## ordered MgSi0.5Ge0.5O3 (Cm), applied [010]–[100] shear of +2.25%
GGA-PBEsol results
strain-induced change in total energy: 0.323 meV atom⁻¹
tangential stress: 0.485 GPa

## ordered Hf0.75Zr0.25O2 (P1), applied [010]–[001] shear of +4.5%
r²SCAN results
strain-induced change in total energy: 7.386 meV atom⁻¹
tangential stress: 4.501 GPa

## ordered Zn0.25Cd0.75Te (P-43m), -1.2% [110] uniaxial strain
LDA results
strain-induced change in total energy: 0.782 meV atom⁻¹
uniaxial tensile stress (negative in compression): -0.596 GPa

## ordered W0.5Mo0.5Te2, 2D sheet, uniaxial Δa/a0 = +1.5%, with a the shortest lattice vector
PET-OMat-S (machine-learned potential) results
strain-induced change in total energy: 1.884 meV atom⁻¹
2D uniaxial stress σ (positive in tension): 1.085 N/m

## CHfN2Nb2 (P3m1), (0001) in-plane biaxial strain of +3%, no out-of-plane cell relaxation
SevenNet-0 (machine-learned potential) results
strain-induced change in total energy: 39.02 meV atom⁻¹
direction-averaged in-plane stress σip (positive for tension): 17.02 GPa

## manganese aluminum boride MAB phase, -2.4% [100] uniaxial strain
PET-OMat-S (machine-learned potential) results
strain-induced change in total energy: 6.458 meV atom⁻¹
uniaxial tensile stress (negative in compression): -9.546 GPa

## Ge2O6Sn (C2/c), (001) plane strained biaxially by +0.5%
PET-MAD-S 1.6 (machine-learned potential) results
strain-induced change in total energy: 0.395 meV atom⁻¹
direction-averaged in-plane stress σip (positive for tension): 0.911 GPa

## CdZn3S2Te2 (P-4m2), +0.8% biaxial strain in the (001) plane
Stillinger-Weber (force field) results
strain-induced change in total energy: 1.004 meV atom⁻¹
direction-averaged in-plane stress σip (positive for tension): 0.788 GPa

## CuIrMn2 (Pmmm), +1.2% [100] uniaxial strain
PET-OMat-S (machine-learned potential) results
strain-induced change in total energy: 1.085 meV atom⁻¹
uniaxial tensile stress (negative in compression): 2.221 GPa

## ordered CdS0.4Se0.4Te0.2 (I-4m2), -4.5% [001] uniaxial strain
PET-OMat-S (machine-learned potential) results
strain-induced change in total energy: 4.293 meV atom⁻¹
uniaxial tensile stress (negative in compression): -0.960 GPa

## AsNb4P5Ta2 (Cm), -2% [010] uniaxial strain
PET-MAD-S 1.6 (machine-learned potential) results
strain-induced change in total energy: 4.592 meV atom⁻¹
uniaxial tensile stress (negative in compression): -4.561 GPa

## arsenic triiodide (AsI3) (R-3), +1% [1-100] uniaxial strain
rev-vdW-DF2 results
strain-induced change in total energy: 0.313 meV atom⁻¹
uniaxial tensile stress (negative in compression): 0.302 GPa